rhombohedral SrMgAgZn (space group R3m); DFT (r2SCAN); energy of formation -0.2 eV/atom
orthorhombic Ru2InPb3 (space group Fmmm); hybrid DFT (HSE06); energy of formation 0.3 eV/atom
BaHfAu2Ga2 (space group P-6m2); DFT (r2SCAN); energy of formation -0.7 eV/atom
monoclinic AuSb2S2 (space group P21/m), ultrathin sheet, 1 layer; hybrid DFT (HSE06) (remark: doubtful: it includes the strain energy of another functional's geometry); energy of formation 0.0 eV/atom
monoclinic ZrSnSe4 (space group P21/m), ultrathin sheet, 1 layer; PET-OMAD-S+D3(BJ) (machine-learned potential); energy of formation -0.7 eV/atom
monoclinic Cu2ZnSiS3Te (space group Cc); SevenNet-0 (machine-learned potential); energy of formation -0.4 eV/atom
monoclinic HfS2Cl2 (space group C2/m), ultrathin sheet, 1 layer; vdW-DF3-opt2 (remark: doubtful: it includes the strain energy of another functional's geometry); energy of formation -1.5 eV/atom
triclinic SrMg5TeSe5 (space group P1); hybrid DFT (HSE06); energy of formation -1.4 eV/atom
orthorhombic yttrium orthoaluminate (space group Pmc21); vdW-DF (remark: doubtful: it includes the strain energy of another functional's geometry); energy of formation -3.4 eV/atom; vs measured: YAlO3 (perovskite, Pnma): formation enthalpy = -1813.4 kJ/mol (298 K)
monoclinic Pd6In5Sn3 (space group Cm); DFT (r2SCAN); energy of formation -0.4 eV/atom
monoclinic Hf2Se3 (space group C2/c); PET-OMat-S (machine-learned potential); energy of formation -1.2 eV/atom
rhombohedral V6Fe7 (space group R-3m); SOGGA (remark: doubtful: it includes the strain energy of another functional's geometry); energy of formation -0.1 eV/atom
tetragonal Ca2NiAgC (space group P4/mmm); DFT (r2SCAN); energy of formation -0.2 eV/atom
ReB2-type ruthenium diboride; DFT-LDA (remark: doubtful: it includes the strain energy of another functional's geometry); energy of formation -0.3 eV/atom
hexagonal UPtSn (space group P-62m); mBEEF (remark: doubtful: it includes the strain energy of another functional's geometry); energy of formation -0.5 eV/atom
monoclinic WMo2SnS8 (space group Pm), ultrathin sheet, 1 layer; rev-vdW-DF2; energy of formation -0.6 eV/atom